DFT-HSE06 gives rhombohedral ZrGe$_3$Si$_2$N$_8$ (space group R$\bar{3}$m, no. 166) a theoretical direct band gap of 2.541 eV.
DFT-PBEsol predicts that rhombohedral AgTaCl$_6$ (space group R$\bar{3}$, no. 148) ((0001) biaxial strain, ε = -0.75%) has a theoretical direct band gap of 1.841 eV.
HISS gives chalcopyrite BeSiN$_2$ a theoretical direct band gap of 5.660 eV.
optB88-vdW gives rhombohedral Au$_3$NbSeTe$_3$ (space group R3m, no. 160) a theoretical direct band gap of 1.074 eV.
CAM-B3LYP predicts that hexagonal PbAt$_2$ (space group P6$_3$mc, no. 186) (uniaxial strain ∥ [11$\bar{2}$0]: +2.4%) has a theoretical direct band gap of 4.534 eV.
GW (G0W0 from HSE06) predicts that TlBiS2 (space group R3m) (on the lattice of TlBiSe2) has a theoretical direct band gap of 1.805 eV. When unstrained TlBiS2 (R-3m) is measured, the band gap is 0.4 eV.
DFT-HSE06 gives β-SrCN$_2$ (sheared by +3.6% between the [11$\bar{2}$0] and [0001] axes) a theoretical direct band gap of 5.372 eV, a strain energy of 0.418 meV per atom and a shearing stress of 0.299 GPa.
r2SCANh gives monoclinic AgInTe$_2$O$_8$ (space group C2/m, no. 12) a theoretical direct band gap of 1.378 eV.
DD-PBE0 gives triclinic GePb$_2$Si$_2$C$_4$Sn (space group P1, no. 1) (uniaxial strain ∥ [001]: -1%) a theoretical direct band gap of 1.041 eV.
HSE12s gives monoclinic CuBO$_2$ (space group C2/m, no. 12) a theoretical direct band gap of 3.903 eV.
DFT-PBEsol predicts that orthorhombic Al$_4$P$_2$AsSb (space group Pmm2, no. 25) has a theoretical direct band gap of 0.603 eV.
DFT-HSE06 gives cubic LiAg$_3$HfSe$_4$ (space group P$\bar{4}$3m, no. 215) a theoretical direct band gap of 2.629 eV and a hole effective mass m$_h$* harmonically averaged over directions of 0.620 m_0.